Computed values

With DFT-r2SCAN, we obtain for benitoite-type KCaP3O9 a hole effective mass m_h* in the (001) plane of 13 mₑ and a hole effective mass along [001] of 1.9 mₑ.